Simulation summary

Crystal	Symmetry	Case	Functional	Result
La<sub>4</sub>SnSb<sub>2</sub>	I-42d, No. 122	-	HISS	D(E) averaged from about 0.4 eV below to about 0.4 eV above E<sub>F</sub> 0.769 states/eV per atom
L12 PdCu<sub>3</sub>	-	Ta dopant on a Cu site (Ta<sub>Cu</sub>), on 1 of 24 sublattice sites	DFT-r2SCAN	substitutional energy -0.23 eV
NbFeCoGa	F-43m	-	MS2	D(E) averaged from about 0.4 eV below to about 0.4 eV above E<sub>F</sub> 0.466 states/eV per atom; spin polarisation near the Fermi level 93.24 %; largest local magnetic moment (spin contribution) 0.862 μ_B
Sr<sub>2</sub>Cu<sub>4</sub>GeP<sub>3</sub>	P-4m2, No. 115	neutral vacant Sr site (Va<sub>Sr</sub>), pure-element reservoirs, 40-atom supercell	PET-OMat-S (machine-learned potential)	E<sub>form</sub> 3.28 eV
Zr<sub>3</sub>MoW	Cmcm, No. 63	-	DFT-r2SCAN	D(E) averaged from about 0.4 eV below to about 0.4 eV above E<sub>F</sub> 1.336 states/eV per atom; ΔE<sub>mix</sub> vs. I4/mmm Zr<sub>3</sub>W<sub>2</sub> and I4/mmm Zr<sub>3</sub>Mo<sub>2</sub> 1.283 meV per atom
spinel CdIn<sub>2</sub>O<sub>4</sub>	Fd-3m, No. 227	neutral Na interstitial (Na<sub>i</sub>), supercell of 28 atoms	DFT-r2SCAN	calculated width of the largest electronic gap close to E<sub>F</sub> 1.390 eV; calculated energy of the lowest unoccupied state relative to the highest occupied state 0.000 eV
CaAg<sub>2</sub>TeSe<sub>4</sub>	Imma, No. 74	(110)-oriented surface, slab thickness = 8.5 Å	DFT-HSE06	valence band maximum below the vacuum level 5.07 eV
BeZn<sub>2</sub>SeTe<sub>2</sub>	P3m1, No. 156	(11-20)-oriented surface, slab thickness = 4.1 Å	DFT-HSE06	avg. NN distance r<sub>NN</sub> 2.365 Å; vertical distance between the film's topmost and bottommost nuclei 2.822 Å; minimum nearest-neighbour distance 2.148 Å